DFT results

Crystal & Symmetry & Case & Theory & Remark & Result & lab value \\
\hline
ordered KI$_{0.25}$Cl$_{1.75}$ & P1, triclinic & - & r2SCAN & doubtful & average electron effective mass 1.39 mₑ & - \\
tantalum gallium carbide (Ta$_{2}$GaC) & R3m, rhombohedral & - & r2SCAN & - & basal-plane ρλ 9.705 10⁻¹⁶ Ω m²; ρ$_{0λ}$ along c 43.43 10⁻¹⁶ Ω m² & - \\
platinum copper antimonide (Pt$_{6}$CuSb) & Fm$\bar{3}$m, cubic & - & HSE06 & - & calculated energy band gap 0.00 eV & - \\
Fe-Co-Al compound FeCoAl$_{2}$ & Fm$\bar{3}$m, cubic & under 10 GPa pressure & PBEsol & - & volume per atom 10.8 Å3/atom & - \\
Zn$_{4}$SbPN$_{6}$ & Cm, monoclinic & - & r2SCAN & - & lowest zone-center optical phonon frequency (negative if imaginary) 118.4 1/cm & - \\
IrSbTe & Pca21 & - & optB88-vdW & doubtful & hole effective mass (harmonic mean over directions) 0.309 mₑ & - \\
scandium rubidium oxide (ScRbO$_{2}$) & P6$_{3}$/mmc, hexagonal & - & PBEsol & - & lowest zone-center optical phonon frequency (negative if imaginary) -107.6 1/cm & - \\
Li$_{2}$ZnGeSe$_{4}$ & I$\bar{4}$2m, tetragonal & - & GW (G₀W₀@r²SCAN) & - & calculated lowest direct bandgap 2.815 eV & Li2ZnGeSe4 (monoclinic, Pc): band gap = 1.86 eV \\
vanadium sulfide (VS$_{2}$) & R3m, rhombohedral & - & r²SCAN+D3(BJ) & - & total magnetic moment per atom 0.32 μB per atom & - \\
Li$_{3}$ClI$_{2}$ & Imm2, orthorhombic & - & CAM-B3LYP & - & calculated energy band gap 7.92 eV & - \\
scandium telluride (Sc$_{3}$Te) & Cmcm, orthorhombic & - & PET-OMAD-S (machine-learned potential) & - & Hill shear modulus 37.12 GPa; isotropic Young's modulus in the Voigt–Reuss–Hill (VRH) scheme 93.62 GPa; ν (Hill average) 0.261; v$_{L}$ (polycrystal) 4.904 km s⁻¹; polycrystalline shear wave velocity 2.788 km s⁻¹; Θ$_{D}$ (elastic) 325.3 K & - \\
gallium aluminum phosphide (Ga$_{2}$AlP$_{3}$) & I$\bar{4}$m2, tetragonal & under 1.5 GPa pressure & GFN1-xTB (tight binding) & - & volume per atom 21.7 Å3/atom & - \\
AgGaP$_{2}$Se$_{2}$S$_{4}$ & P1, triclinic & - & HSE06+D3(BJ) & - & hole effective mass (harmonic mean over directions) 0.688 mₑ; Hill shear modulus 20.77 GPa; isotropic Young's modulus in the Voigt–Reuss–Hill (VRH) scheme 52.64 GPa; highest zone-center phonon frequency of the computed cell 579.8 1/cm; energy of mixing ΔE$_{mix}$ (reference states: AgGaP$_{2}$S$_{6}$ and AgGaP$_{2}$Se$_{6}$, both in space group C2) 3.238 meV atom⁻¹; ν (Hill average) 0.267 & - \\
Ti2Zr3WC3 & P3m1 & - & PET-OMAD-S (machine-learned potential) & without LO-TO splitting & highest-frequency Γ mode without LO–TO splitting 623 1/cm & - \\
Zn-Sn-Bi compound ZnSnBi$_{2}$ & I$\bar{4}$2d, tetragonal & - & PET-OMat-S (machine-learned potential) & - & volume per atom 36.3 Å3/atom & - \\
Ni-Ag-Sn compound NiAg$_{2}$Sn$_{2}$ & P$\bar{6}$m2, hexagonal & using the NiCu$_{2}$Sn$_{2}$ cell parameters & PET-OMat-S (machine-learned potential) & without LO-TO splitting & highest-frequency Γ mode without LO–TO splitting 288 1/cm & - \\